Calculations on Cr2CuO4 (space group I4_1/amd) (gap: HSE06, wavelength: 589, thickness: 30) with r2SCAN+U with independent particles and HSE06's gap, at long wavelengths yield a static refractive index in the independent-particle approximation of 2.37 and a long-wavelength birefringence in the independent-particle approximation of 0.039. Calculations on MnGeF6 (space group Fm-3m) (gap: HSE06, wavelength: 193, thickness: 500) with r2SCAN+U with independent particles and HSE06's gap, at long wavelengths yield a static refractive index in the independent-particle approximation of 1.41 and a long-wavelength birefringence in the independent-particle approximation of 0.002. With r2SCAN with independent particles and HSEsol's gap, at long wavelengths, we obtain for CdBa2AsP (space group Cmc2_1) (gap: own, wavelength: 589, thickness: 500) a static refractive index in the independent-particle approximation of 3.04 and a long-wavelength birefringence in the independent-particle approximation of 0.036. Calculations on Ba4SbCl5 (space group Immm) (gap: own, wavelength: 2000, thickness: 500) with r2SCAN with independent particles and HSEsol's gap, at long wavelengths yield a static refractive index in the independent-particle approximation of 2.02 and a long-wavelength birefringence in the independent-particle approximation of 0.061. With r2SCAN+U with independent particles and r2SCAN+U's gap, at long wavelengths, we obtain for VCa2O3 (space group P-3m1) (gap: own, wavelength: 413, thickness: 200) a static refractive index in the independent-particle approximation of 2.10 and a long-wavelength birefringence in the independent-particle approximation of 0.075. With r2SCAN with independent particles and HSE06's gap, at long wavelengths, we obtain for Sn2TiO4 (space group P4_2/mbc) (gap: HSE06, wavelength: 589, thickness: 500) a static refractive index in the independent-particle approximation of 2.45 and a long-wavelength birefringence in the independent-particle approximation of 0.039. Calculations on Fe9O10 (space group P-1) (gap: HSE06, wavelength: 496, thickness: 200) with r2SCAN+U with independent particles and HSE06's gap, at long wavelengths yield a static refractive index in the independent-particle approximation of 2.31 and a long-wavelength birefringence in the independent-particle approximation of 0.187. With r2SCAN+rVV10 with independent particles and HSE06's gap, at long wavelengths, we obtain for LiGeSbSe3 (space group P3m1) (gap: HSE06, wavelength: 1550, thickness: 500) a static refractive index in the independent-particle approximation of 4.21 and a long-wavelength birefringence in the independent-particle approximation of 0.255. In experiments on Sc2Si2O7 (C2/m), the refractive index is 1.793 (thortveitite, single crystal, at 589 nm, middle principal value). With r2SCAN with independent particles and HSE06's gap, at long wavelengths, we obtain for thortveitite (Sc2Si2O7) (space group C2/m) (gap: HSE06, wavelength: 589, thickness: 500) a static refractive index in the independent-particle approximation of 1.76 and a long-wavelength birefringence in the independent-particle approximation of 0.059. With r2SCAN with independent particles and HSE06's gap, at long wavelengths, we obtain for Li2ZrN2 (space group P-3m1) (gap: HSE06, wavelength: 589, thickness: 500) a static refractive index in the independent-particle approximation of 2.53 and a long-wavelength birefringence in the independent-particle approximation of 0.276. With r2SCAN with independent particles and r2SCANh's gap, at long wavelengths, we obtain for Ti3Na2O7 (space group P2_1/m) (gap: own, wavelength: 546, thickness: 500) a static refractive index in the independent-particle approximation of 2.04 and a long-wavelength birefringence in the independent-particle approximation of 0.075. With r2SCAN with independent particles and HSE06's gap, at long wavelengths, we obtain for BaMnBiF (space group P4/nmm) (gap: HSE06, wavelength: 193, thickness: 500) a static refractive index in the independent-particle approximation of 2.85 and a long-wavelength birefringence in the independent-particle approximation of 0.264. With r2SCAN with independent particles and HSE06's gap, at long wavelengths, we obtain for BeCu2GeS4 (space group I-4) (gap: HSE06, wavelength: 589, thickness: 500) a static refractive index in the independent-particle approximation of 2.611 and a long-wavelength birefringence in the independent-particle approximation of 0.019. Calculations on Pb2V3O9 (space group Cc) (gap: own, wavelength: 589, thickness: 100) with r2SCAN+U with independent particles and r2SCAN+U's gap, at long wavelengths yield a static refractive index in the independent-particle approximation of 2.39 and a long-wavelength birefringence in the independent-particle approximation of 0.048. With r2SCAN with independent particles and G0W0's gap, at long wavelengths, we obtain for Na5AsSe4Br2 (space group Amm2) (gap: G0W0, wavelength: 589, thickness: 500) a static refractive index in the independent-particle approximation of 1.89 and a long-wavelength birefringence in the independent-particle approximation of 0.048. With r2SCAN with independent particles and HSE06's gap, at long wavelengths, we obtain for spinel Sc2CdS4 (gap: HSE06, wavelength: 589, thickness: 500) a static refractive index in the independent-particle approximation of 2.48 and a long-wavelength birefringence in the independent-particle approximation of 0.000.